Simulation summary

Q: What does transition-state theory on HSE06-D3(BJ)//r2SCAN+rVV10 with a ωB97M-V cluster correction give for the reaction O-SiHCl2* + N2O → O-SiCl2(OH)* + N2 (oxidant's insertion; following O-H* + SiHCl3 → O-SiHCl2* + HCl; the grafted Si is bonded to one O of the surface) on α-cristobalite SiO₂(101) at a hydroxyl coverage of 4.9 nm⁻² (one OH per silanol Si) (1.63 nm² surface cell) (remark: not checked against measurements)?
A: The log10 surface reaction rate constant (s⁻¹, from the adsorbed state, 300 °C) is -5.0 and the log10 surface reaction rate constant (s⁻¹, from the adsorbed state, 400 °C) is -2.4.